Simulation summary

Ir$_{2}$Fe$_{2}$O$_{7}$ (Fd-3m); DFT (PBEsol) (remark: not the ground state); volume: 10.3 Å³/atom
Ti2Te3 (C2/m); PET-OMat-S (machine-learned potential); volume: 24.9 Å³/atom
Nb8SnAu3C4 (Imm2); PET-OMat-S (machine-learned potential); volume: 15.5 Å³/atom
ordered Mg$_{0.5}$Zn$_{0.5}$F (R-3m); DFT (PBEsol); volume: 16.5 Å³/atom